Calculated properties

With r2SCAN+rVV10//rev-vdW-DF2, we obtain for the CH$_2$CH* fragmentation step giving CH$_2$* + CH* on an Rh(211) slab (remark: not checked against measurements; the slab's lower magnetic state isn't used) a reaction energy (each species adsorbed separately) of -0.36 eV. With optB88-vdW//r2SCAN+rVV10, we obtain for the reaction Ru(tmm)(CO)3 → C7H5O3Ru* + H* (by C-H scission; Ru(tmm)(CO)3 = tricarbonyl(trimethylenemethane)ruthenium) at a full inhibitor layer of C6H6 (bound by C6H6 → C6H6*; 2.5 per nm²) on bare Ru(0001) (1.57 nm² cell) (remark: not checked against measurements; includes a rearrangement of the surface; the inhibitors move aside, over an unknown barrier) a reaction energy (from the separated reactants to the adsorbed products) of -1.91 eV.